First-principles data

SevenNet-l3i5 (machine-learned potential) run on orthorhombic Sn₂GeSiO₈ in Imm2 finished: volume = 10.8 Å³ per atom
BLYP run on monoclinic VPtPd₂Si₄ in Pm finished: volume = 16.0 Å³ per atom